DFT results

interstitial O in amorphous In-Ga oxide (In:Ga = 1:2), mean over sites, Fermi level at the conduction band minimum, against ½O2 / HSE06 (relaxed in HSE06) (remark: a learned potential made the glass; not checked against measurements, and a related check on crystals missed) / ΔEf (charge 0) 1.03 eV / ΔEf (charge -1) 0.18 eV / ΔEf (charge -2) -1.45 eV
aqueous conversion of [TiF2(OH)3(H2O)]⁻ (distorted octahedral, singlet) to [TiF2(OH)3]⁻ (trigonal bipyramidal, singlet), any H2O consumed or released counted as liquid water / LC-ωPBE-D3(BJ)/SMD//B3LYP-D4 with no outer waters (remark: not checked against measurements) / standard Gibbs energy change at 25 °C -19.6 kJ mol⁻¹
amorphous SiO₂ surface with Si-CH₃ species at an areal density of 4.1 nm⁻², C atom (in C2H6Al; bonded to 3 H and Al; one of 2 alike) of reacted AlMe3 (split into C2H6Al (on O) and CH3 (on Si)), surface coverage 0.69 nm⁻² / r²SCAN ΔSCF on r²SCAN+rVV10 geometries (remark: not checked against measurements; one small patch, and a learned potential made the glass; other products may be lower) / C 1s core-level shift with respect to C bound to 3 H and Al in gaseous TMA -0.49 eV / C 1s core-level shift in the initial-state approximation, referenced to C bonded to 3 H and Al in gaseous Al(CH3)3 0.19 eV / final-state (screening) part of the C 1s shift (relative to C bonded to 3 H and Al in gaseous AlMe3) -0.68 eV
loss of Br⁻ from gaseous SnH₂Br₂⁻ to give SnH₂Br / ωB97M-V//ωB97X-D3(BJ) (remark: not checked against measurements) / reaction energy for dissociation at 0 K 1.58 eV
gas-phase dissociative ionization e⁻ + [AlMe2(OiPr)]2 → AlMe2(OiPr)⁺ + AlMe2(OiPr) + 2 e⁻ / r²SCAN-D4//ωB97X-D3(BJ) (remark: not checked against measurements) / thermochemical threshold Eth(0 K) 11.24 eV
low-density amorphous InGaZnO₄ (4.75 g/cm³), In atom (bonded to 5 O; 4.00 Å from the defect) at interstitial H (charge -1; as a hydroxyl; nearest metals Zn at 2.4 Å, In at 2.6 Å, In at 2.6 Å, In at 2.9 Å and Zn at 3.2 Å) / LAK on r²SCAN geometries (remark: such values missed their lab check, which had only other elements; a learned potential made the glass; it may ionize in a larger cell; metals trap two of the electrons, and in HSE06 such forms are almost never as stable as charge +1) / ¹¹⁵In quadrupole coupling C_Q (eQV_zz/h) 149 MHz
ScAl7N8 (space group Cm), interstitial Ta, an ordered alloy / hybrid DFT (HSE06) (remark: a lower state may be missing; this method missed its lab check on levels) / ZPL (h⁺ capture at q = +2) 2.83 eV / Franck–Condon shift for hole capture at charge +2 0.70 eV / mean phonon energy Eph for capture of a hole by the +2 charge state 78 meV / lower-bound Huang-Rhys factor for capture of a hole by the defect with charge +2 9.1 / classical barrier height Eb for nonradiative h⁺ capture at q = +2 1.60 eV / PL peak position for radiative hole capture by the +2 charge state 2.12 eV
NbSi₂ (space group P6₂22), randomly distributed O interstitials, mean over directions with stationary atoms, 12.2 defects for every 100 sites of the host lattice / LDA + Kubo-Greenwood on PBEsol geometries (remark: not checked against measurements) / residual resistivity ρ0 280 μΩ·cm / ρ_res/c (c = defect concentration) 23 μΩ cm per % of sites
otherwise H-covered Si(001)-2×1 with rebonded SB steps, reaction SiCl4(g) → SiCl3* + Cl* (dissociative adsorption) at the two atoms of the upper terrace's last dimer (bare Si and bare Si), 4.73 nm² cell / HSE06-D3(BJ)//r²SCAN+rVV10 with a ωB97M-V cluster correction (remark: not checked against measurements) / adsorption energy before reaction, E(adsorbed) − E(separated) -0.52 eV / E_rxn (product vs. separated reactants) -2.63 eV
neutral S atom interacting with a neutral Kr atom in vacuum, lowest electronic state found, relative to the separated-atom limit / scalar-relativistic r²SCAN (remark: not checked against measurements) / interaction energy at a separation of 1.1 Å 77.71 eV / interaction energy at a separation of 1.2 Å 50.88 eV / interaction energy at a separation of 1.3 Å 33.02 eV / interaction energy at a separation of 1.4 Å 21.31 eV / interaction energy at a separation of 1.5 Å 13.70 eV / interaction energy at a separation of 1.6 Å 8.794 eV
gas-phase reaction TaO(NMe2)3 → TaO(NMe2)2 + NMe2 / PBE0-D3(BJ) / Ta-L bond length in the reactant (L = leaving ligand, bound through N) 1.986 Å / Σ(Wiberg-Mayer bond orders) to the leaving ligand 0.94 / k_rel (relaxed force constant) of the bond undergoing dissociation 352 N/m / net charge on the dissociating ligand in the undissociated reactant from Bader analysis -0.53 e / vertical electronic dissociation energy (unrelaxed fragments) 403 kJ mol⁻¹
gaseous InF3(NCMe)⁺, doublet, cation of: (acetonitrile)trifluoroindium / ωB97X-D3(BJ) / shortest distance from the central indium atom to a ligand fluorine atom 1.888 Å / maximum centre-to-ligand In–F distance 2.041 Å / In–N interatomic distance 2.124 Å / minimum F-In-F angle 58 deg / max. bond angle F-In-F 133 deg / minimum bond angle θ(F–In–N) 103 deg
solid C5H10Si (SMILES C#C[Si](C)(C)C), P21 molecular crystal, primitive cell of 6 formula units / r²SCAN-D4//rev-vdW-DF2 (remark: the same calculation in rev-vdW-DF2 missed its lab check on differences between like compounds; melting and decomposition are ignored) / vapour pressure at -100 °C expressed as log₁₀(p/Pa) 0.3 / vapour pressure at -50 °C expressed as log₁₀(p/Pa) 3.4 / vapour pressure at 0 °C expressed as log₁₀(p/Pa) 5.3 / vapour pressure at 25 °C expressed as log₁₀(p/Pa) 6.0 / sublimation temperature at 1 Torr vapor pressure 199 K
amorphous SiBCN with 8% H (modelled as Si28B24N54C8H10), reaction Si-C + NH3 → Si-NH2 + H-C of one molecule with one Si-C bond, at one 1.93 Å bond picked for a low transition state, with the attacked Si bonded to 3 N and 1 C, and the leaving C to 2 B and 2 Si at angles of 95°, 112° and 129° to the bond / PBE0-D3(BJ) on r²SCAN+rVV10 geometries (remark: not checked against measurements; the glass is a bond-switching model; this glass's gap and easiest reactions may be those of defects) / energy of the pre-reaction complex relative to the gas-phase molecule and the bare glass -0.88 eV
polar orthorhombic (Pca21) ZrO2 with Ge on 6.25% of the cation sites, (001) film at -2% biaxial strain, one quasi-random Zr30Ge2O64 cell, lowest unconstrained path found for polarization reversal in 32 formula units / HSE06 on r²SCAN+rVV10 geometries (remark: not checked against measurements; the path passes a structure below both polar states) / ferroelectric switching energy barrier 4.8 meV per formula unit
amorphous In-Ga-Zn-O (In:Ga:Zn = 1:1:4), Zn atom (bonded to 4 O at 1.93 to 2.01 Å) (the lower in coupling of 2 such), undefected host, quenched structure no. 1 / LAK on r²SCAN geometries (remark: such values missed their lab check; a learned potential made the glass) / ⁶⁷Zn NQCC (C_Q) -19.2 MHz
parallel bilayer of GaS in AbbA AbbA stacking, sites labeled bottom to top, uppercase for anions and lowercase for cations / DFT-LDA (remark: not checked against measurements) / sliding energy measured from the AbbA BccB registry 51.88 meV per unit cell / interlayer distance between facing atomic planes 3.715 Å
bare cubic TaN(100), distorted, F atom (bonded to Mo; 2.1 Å above the adsorbate-free surface's top heavy atom) of intact adsorbed MoF6, coverage 0.65 per nm² / r²SCAN ΔSCF on r²SCAN+rVV10 geometries (remark: its lab check passed, but had no case like this; the thin slab distorts; the surface is metastable, as it has a lower form; the slab is probably too thin, so it may be 0.4 eV off; at best metastable, as a reacted form is lower) / Fermi-referenced F 1s XPS binding energy calibrated to a single measured peak 683.39 eV
gaseous RhBr3, name: rhodium tribromide / PBE0-D3(BJ)//ωB97X-D3(BJ) (remark: not checked against measurements; a ground state's spin is unsure) / VIE 9.31 eV / vertical electron affinity 2.99 eV / adiabatic electron affinity 4.08 eV
Al(OEt)3 adsorbed on bare Cu(111), undissociated, 0.67 molecules/nm² / rev-vdW-DF2 / d_min(Al_ads-Cu_surf) 2.48 Å
PdAl (space group P213), interstitial N / DFT (PBEsol) (remark: not checked against measurements) / ΔEf relative to the most stable N site (Pd-rich limit set by E_f = 0 for a native defect) 0.00 eV / ΔEf relative to the most stable N site (Al-rich limit set by E_f = 0 for a native defect) 0.25 eV / formation energy relative to the most stable N site, at the midpoint of the chemical potential range 0.00 eV
short-circuited SrRuO₃/BaTiO₃/SrRuO₃ (001) capacitor with a tetragonal P4mm film and RuO₂-terminated electrodes, 17 cation planes thick, ending in BaO, cubic perovskite SrRuO3 strained to fit the film, abrupt single-domain model, with Sr in place of all the outermost cations at its top interface, polarized away from the top interface, at the interface that the polarization points away from / r²SCAN+rVV10 (remark: not checked against measurements) / interface distance d from the film's terminal cations to the electrode's first atomic layer 2.01 Å / Δz_buckling (first electrode layer) 0.03 Å / areal charge density σ of the nearer electrode half from Bader analysis -1.26 e/nm² / ⟨q_Bader⟩ of the film's outermost O atoms -1.16 e / max. height of film O above the film's terminating cation layer 0.06 Å
W at the coincidence interface of Ru(0001) with Al-terminated α-Al2O3(0001), 0.76 nm² of interface per solute atom, surface cell ratio 3:1, relative rotation 30°, residual Al₂O₃ strain -1.6% / -1.6% / RPBE (remark: not checked against measurements; an idealized interface, with no sites tried inside the Al2O3; the cell's two interfaces act on each other across the thin layer) / lowest segregation energy, referenced to a substitutional site in bulk Ru (negative values favour segregation) -0.36 eV
layered hexagonal (held flat) Al0.67Sc0.33N with Be on 6.25% of the cation sites and compensating vacancies on 2.08% of the N sites, stress-free, one quasi-random Al29Sc16Be3N47 cell / DFT (r2SCAN) (remark: not checked against measurements) / a 3.419 Å / c-axis lattice constant 4.298 Å